Computed values

substitutional Ti on the Zr site in the TiN(001)/m-ZrO2(010)/TiN(001) MIM stack, O-rich by 5.5 per nm², in m-ZrO2, 3.1 Å from the outermost atomic plane of the electrode at interface 1, coordinated by 7 O, 9.2×10¹³ cm⁻² by LAK (remark: one site in one model; not checked against measurements) => formation energy at the electrode's Fermi level (against hcp Ti and hcp Zr) 1.19 eV
V_O in a TiN(001)/m-HfO2(010)/TiN(001) stack, interface #2, 2.2 Å from the electrode's outermost atomic layer, first shell of 4 Hf and 1 Ti, 9.4×10¹³/cm² by LAK (remark: one site in one model; not checked against measurements) => formation energy with EF at the electrode Fermi level, relative to O2 molecules 6.05 eV, energy of O uptake by the electrode from this site onto an interior N site, the N relocating towards or into the interface (negative when downhill) 6.32 eV, oxygen scavenging energy of this site, with the O filling an existing N vacancy of the electrode (negative = favorable) 1.61 eV, reaction energy for moving this site's oxygen atom to the nearer interface (negative = exothermic) 0.54 eV
Mo on Al's site in a stack of amorphous Al2O3 between Mo(110) electrodes with 6.2 more O per nm², distance to the outermost electrode plane 9.5 Å, interface 2, in am-Al2O3, coordination 4 O, sheet density 8.9×10¹³ cm⁻² by LAK (remark: one site in one model; includes a wider rearrangement of the stack; not checked against measurements) => formation energy at the electrode's Fermi level (against bcc Mo and fcc Al) 5.45 eV